Computed values

Formula, Case, Method, Remark, Result
reaction CNH2* → NH2* + C* on Si-terminated C54-TiSi2(111), -, optB88-vdW//rev-vdW-DF2, the same calculation in rev-vdW-DF2 missed its lab check, activation barrier relative to the adsorbed reactant 0.46 eV
α-PbO2-type TiO2 with 4 Hf for Ti in 8 formula units, "one quasi-random cell, stress-free, space group P1", r2SCAN+rVV10, not checked against measurements; the α-PbO2-type cell's phonons weren't tested, "smallest unit cell dimension 4.737 Å; middle value of the three lattice constants 5.036 Å; largest of the lattice constants a, b and c 5.575 Å; volume per formula unit 33.24 Å^3; maximum atomic offset with respect to the ideal structure 0.24 Å"